DFT results

Task: estimate the DFT-PBEsol result for a (110)-oriented surface of orthorhombic Al$_{2}$N$_{3}$Y (Cmc2$_{1}$) (t$_{film}$ = 15.0 Å).
Answer: surface energy 1.7 J/m2

Q: What does RPBE+D3 give for the (0001) surface of beta-Si3N4 (P63/m) (7.2 Å film) (remark: doubtful: it includes the strain energy of another functional's geometry)?
A: The surface energy is 2.9 J/m2.
Experimentally, Si3N4 (phase not stated) has a mean surface energy of 1.8 J/m² (clean powder).

Task: estimate the DFT-PBEsol result for the (10-10) surface of RhCo (R-3m) (3.8 Å film).
Answer: surface energy 2.6 J/m2

Task: estimate the DFT-PBEsol result for a (110)-oriented surface of diamond cubic Si (H-passivated thin film, t = 9.6 Å).
Answer: surface energy relative to the bulk and H2 molecules 0.181 J/m²

Task: estimate the DFT-r2SCAN result for an antimony dopant on a selenium site ($\mathrm{Sb_{Se}}$) (site 3 of 3) in trigonal Ga$_{3}$InSe$_{3}$Te (P3m1) (1/12 substitution).
Answer: calculated widest gap near the Fermi level 0.357 eV and calculated gap between filled and empty levels 0.000 eV

Task: estimate the DFT (LDA) result for neutral hydrogen at an interstitial site ($\mathrm{H_{i}}$) in trigonal Al$_{2}$As$_{3}$In (P3m1) (pure-element reservoirs, 54-atom supercell) (remark: doubtful: it includes the strain energy of another functional's geometry).
Answer: formation energy 1.1 eV

Q: What does PBE+D3(BJ) give for rhombohedral GaInO$_{3}$ (R3m)?
A: The calculated band gap is 1.2 eV.
Experimentally, GaInO3 (β-Ga2O3 type, C2/m) has a band gap of 3.3 eV (approximate).

Q: What does HSE06@PBE give for the (100) surface of GaAl4As5 (Imm2) (4.0 Å film)?
A: The calculated band gap is 2.5 eV.

Q: What does DFT-PBEsol give for a (11$\bar{2}$0)-oriented surface of hexagonal B$_{2}$Hf (t$_{film}$ = 6.3 Å)?
A: The surface energy is 3.9 J/m2.

Q: What does DFT (LDA) give for a nanosheet of rhombohedral Br$_{3}$Cr (2 layers thick)?
A: The electron affinity is 5.0 eV.

Task: estimate the BLYP result for a (010)-oriented surface of triclinic MgSi (P$\bar{1}$) (t$_{film}$ = 17.3 Å) (remark: doubtful: it includes the strain energy of another functional's geometry).
Answer: surface energy 0.4 J/m2

Task: estimate the DFT-HSE06 result for Sn2PbGeSi8 (Cm) (remark: doubtful: it includes the strain energy of another functional's geometry).
Answer: energy of mixing from Sn3GeSi8 and Pb3GeSi8 in the Cm structure 0.235 meV/atom